First-principles data

Within r²SCAN, Nb4NiPt3 [Fmm2] is found to have an energy of formation of -0.54 eV per atom.
Within GGA-PBEsol, a neutral Cu antisite on the Ta site (Cu_Ta) in TaRhCu4 [F-43m] (24-atom host supercell, chemical potentials taken from the elemental phases) is found to have a defect formation energy of 1.96 eV.
Within MACE-MPA-0+D3(BJ) (machine-learned potential), InAl2NP2 [I-4m2] is found to have an elastic constant C44 of 40.57 GPa, a Poisson's ratio (Hill average) of 0.344, a Vickers hardness (empirical estimate) of 5.692 GPa, a longitudinal speed of sound in a polycrystal of 6.418 km/s, a transverse speed of sound in a polycrystal of 3.127 km/s and an elastic Debye temperature of 402.3 K.
Neutral interstitial H (H_i) in Sn8Si7C [Cm] (48-atom host supercell, chemical potentials taken from the elemental phases) was studied in r²SCAN (remark: doubtful: it includes the strain energy of another functional's geometry), where its defect formation energy equals 1.68 eV.
Within HSE, Ti4Ge2AlPb [P2/m] is found to have a density of states within about 0.4 eV of the Fermi level of 0.411 states/eV per atom.
Within GGA-PBEsol, a (100)-oriented film of Ta8Pd (ca. 10 Å thick, outermost tantalum exchanged for titanium) is found to have a density of states within about 0.2 eV of the Fermi level of 1.183 states/eV per atom and a spin polarisation near the Fermi level of 4.62 %.
Within r2SCAN+rVV10, a C substitutional on N (C_N) in ZnHfN2 [I-42d] (sublattice concentration 1/16) is found to have a substitution energy of 4.12 eV.
A (110)-oriented surface of BaSrSi [F-43m] (t_film = 8.2 Å) was studied in MACE-MPA-0+D3(BJ) (machine-learned potential), where its surface energy equals 0.63 J/m².
Within HSE, a (100)-oriented surface of In4AlSb5 [I-4m2] (t_film = 6.9 Å) is found to have a surface energy of 0.48 J/m².
LiCaCoH6 [F-43m] was studied in MACE-MPA-0+D3(BJ) (machine-learned potential), where its energy of formation equals -0.54 eV per atom.
Mg2CdN2 [I4/mmm] was studied in GGA-PBEsol, where its lowest optical phonon at the zone centre (negative if imaginary) equals 118.0 cm⁻¹.
Within HSE, a (100)-oriented surface of RbKMgH4 [I4mm] (t_film = 4.1 Å) is found to have an electron affinity of 0.65 eV.